Simulation summary

compound; space group; theory; result
ScInO3; R-3; DFT (r2SCAN); "V_zz(Sc) 1.97 ×10²¹ V/m²; asymmetry parameter η of the Sc EFG tensor 0.00; magnitude of the Sc quadrupole coupling constant 10.5 MHz; highest ν_NQR(Sc) 2.25 MHz; V_zz(In) 4.16 ×10²¹ V/m²; asymmetry parameter η of the In EFG tensor 0.00"
As₄La₂MgPd₃; P4̄m2; DFT (r2SCAN); "V_zz(La) 2.62 ×10²¹ V/m²; asymmetry parameter η of the La EFG tensor 0.26; magnitude of the La quadrupole coupling constant 13.0 MHz; highest ν_NQR(La) 2.77 MHz; V_zz(Mg) -0.06 ×10²¹ V/m²; asymmetry parameter η of the Mg EFG tensor 0.00"
La₂O₆Pu; Immm; r2SCAN+U; "V_zz(La) 4.43 ×10²¹ V/m²; asymmetry parameter η of the La EFG tensor 0.02; magnitude of the La quadrupole coupling constant 22.1 MHz; highest ν_NQR(La) 4.73 MHz"
Ag₄Al₂Sr₃; C2/m; DFT (r2SCAN); "V_zz(Al) 1.88 ×10²¹ V/m²; asymmetry parameter η of the Al EFG tensor 0.60; magnitude of the Al quadrupole coupling constant 6.68 MHz; highest ν_NQR(Al) 1.89 MHz"